{"formula": "LaAg₂In₂", "sg": "I4/mmm", "xc": "r2SCAN meta-GGA", "net moment [μB/atom]": 0.0}